At the r2SCAN+U+rVV10 level, KSrMnCl5 (C2/c) shows an electron effective mass m_e* along the b direction of 0.45 m_e, a m_e* (10° from a*) of 0.46 m_e and an electron effective mass m_e* at 10° from c of 0.50 m_e.

At the r²SCAN level, rhombohedral ReSrBa2O6 (R-3) shows an electron mass m* in the basal (ab) plane of 4.4 m_e and a m_e*[001] of 1.5 m_e.

According to r²SCAN, rhombohedral CdTl6F8 (R-3) has an electron mass m* in the basal (ab) plane of 0.93 m_e and a m_e*[001] of 1.7 m_e.

At the r2SCAN+rVV10 level, monoclinic HfSc2Rb2Te6 (C2/m) shows an electron effective mass m_e* along the b direction of 0.46 m_e, an electron mass parallel to the a-axis of 0.51 m_e and an effective electron mass along c* of 2.0 m_e.

According to r²SCAN, TaNb3V4O20 (Pm) has an electron effective mass at 8° from the a axis of 0.70 m_e, an electron effective mass along a direction 8° from the reciprocal axis c* of 0.84 m_e and an electron effective mass m_e* along the b direction of 0.88 m_e.

According to r²SCAN, rhombohedral MoWZrO8 (R3) has an electron mass m* in the basal (ab) plane of 2.2 m_e and a m_e*[001] of 7.0 m_e.

According to r²SCAN, monoclinic Na2ZnPO5H (P21/c) has an electron effective mass m_e* at 6° from c of 0.49 m_e, an electron effective mass m_e* along the b direction of 0.50 m_e and a m_e* (6° from a*) of 0.59 m_e.

According to r2SCAN+U+rVV10, orthorhombic FeCsCl4 (Pnma) has an electron effective mass m_e* along the b direction of 37 m_e.

At the r2SCAN+U+rVV10 level, orthorhombic CrAg5Br8 (Cmmm) shows an electron mass parallel to the a-axis of 3.3 m_e, a m_e*[001] of 4.4 m_e and an electron effective mass m_e* along the b direction of 11 m_e.

According to r2SCAN+rVV10, orthorhombic ZrMgBa2Se5 (Cmc21) has an electron mass parallel to the a-axis of 0.24 m_e, a m_e*[001] of 1.2 m_e and an electron effective mass m_e* along the b direction of 8.0 m_e.

According to r2SCAN+rVV10, rhombohedral Tl2Cs3Cl9 (R-3c) has an electron mass m* in the basal (ab) plane of 0.49 m_e and a m_e*[001] of 1.7 m_e.

According to r²SCAN, Sr2CaTeO6 (R-3) has an electron mass m* in the basal (ab) plane of 0.55 m_e and a m_e*[001] of 0.49 m_e.